{"compound": "SrH2S2", "system": "sheet, bilayer, 180° twist, H on top of H", "method": "HSE12s", "VBM depth below vacuum [eV]": 6.06}
{"compound": "HfSSe", "system": "sheet, bilayer, parallel stacking, Se over Hf", "method": "PBEsol", "remark": "doubtful", "VBM depth below vacuum [eV]": 5.91}
{"compound": "ZnPbSeTe", "system": "sheet, bilayer, parallel stacking, Se over Zn", "method": "HSE06+D3", "remark": "doubtful", "VBM depth below vacuum [eV]": 5.75}
{"compound": "AlGaSeS", "system": "sheet, bilayer, 180° twist, Se on top of Se", "method": "r2SCAN+D3(BJ)", "remark": "doubtful", "VBM depth below vacuum [eV]": 5.09}
{"compound": "PbAt2", "system": "sheet, two stacked monolayers, same orientation, astatine above deeper-lying astatine", "method": "TPSS", "VBM depth below vacuum [eV]": 5.79}
{"compound": "Te2Se", "system": "sheet, bilayer, 180° twist, Te on top of Se", "method": "r2SCAN+D3(BJ)", "remark": "doubtful", "VBM depth below vacuum [eV]": 5.78}
{"compound": "VSe2H", "system": "sheet", "method": "rVV10", "VBM depth below vacuum [eV]": 5.90}
{"compound": "cadmium bromide CdBr2", "system": "sheet", "method": "r2SCAN+D3(BJ)", "VBM depth below vacuum [eV]": 7.60}
{"compound": "SiP", "system": "sheet, bilayer, 180° twist, P on top of Si", "method": "HSE06+D3", "VBM depth below vacuum [eV]": 6.03}
{"compound": "Te2As2S", "system": "sheet, bilayer, 180° twist, Te on top of S", "method": "HSE06+D3", "VBM depth below vacuum [eV]": 5.05}
{"compound": "Po3Bi2", "system": "sheet, two stacked monolayers, same orientation, polonium above deeper-lying polonium", "method": "LDA", "VBM depth below vacuum [eV]": 4.89}
{"compound": "MgCaSbI", "system": "sheet, bilayer, parallel stacking, I over Ca", "method": "LDA", "VBM depth below vacuum [eV]": 5.53}